Calculated properties

When cubic Cs2F6Pd (Fm-3m) (-2% uniaxial deformation along [111]) is calculated with r²SCAN (remark: doubtful), the harmonic average of the effective mass of holes over crystal directions is 5.180 mₑ.